Computed values

K2NaH2Cl in P4/mmm by HSE06 -> theoretical min. direct gap 3.42 eV, theoretical E_g (with SOC) 3.42 eV
SnMnCs2Te4 in Fddd, orthorhombic by r²SCAN+rVV10 -> theoretical min. direct gap 1.18 eV, theoretical E_g (with SOC) 1.07 eV
zinc-blende GeSi in F-43m by HSE06 -> theoretical min. direct gap 2.54 eV, theoretical E_g (with SOC) 1.04 eV [expt.: Si0.5Ge0.5 (alloy, amorphous): optical gap 1.45 eV (film, hydrogenated a-Si,Ge:H, about 50 at.% Ge, glow discharge, Tauc plot)]
C6N3S2F8 in P-1 by HSE06 -> theoretical min. direct gap 1.31 eV, theoretical E_g (with SOC) 1.31 eV
C10H10Cl2O3 in P21, monoclinic by HSE06 -> theoretical min. direct gap 5.03 eV, theoretical E_g (with SOC) 5.01 eV
C11H17F3N2O2 in P-1, triclinic by HSE06 -> theoretical min. direct gap 4.06 eV, theoretical E_g (with SOC) 4.04 eV
C10H8O2 in P21, monoclinic by r²SCAN+rVV10 -> theoretical min. direct gap 3.11 eV
MnNi2F6 in P-31m, trigonal by HSE06 -> theoretical min. direct gap 5.13 eV
Cu3CeCs2F12 in R-3m, rhombohedral by r2SCAN -> theoretical min. direct gap 0.83 eV
AgHBr in Fmmm, orthorhombic by r²SCAN+rVV10 -> theoretical min. direct gap 2.42 eV
AgNdBaS3 in Cmcm, orthorhombic by HSE06 (remark: 4f levels left out) -> theoretical min. direct gap 2.71 eV
Tl2UBr6 in P-1 by r²SCAN+rVV10 -> theoretical min. direct gap 1.03 eV, theoretical E_g (with SOC) 0.87 eV